{"formula": "fluorinated (10-10)-oriented wurtzite ZnO, fluorine areal density 11.9×10¹⁴ cm⁻²", "case": "ligand transfer F* + SiBr4 → Br* + SiFBr3, which hands Br to a top Zn atom (originally bonded to 4 F and 1 O), 1.34 nm² cell", "xc": "r²SCAN+rVV10", "remark": "the surface is metastable, as it has a lower form", "new Br–Zn bond length in the product [Å]": 2.42}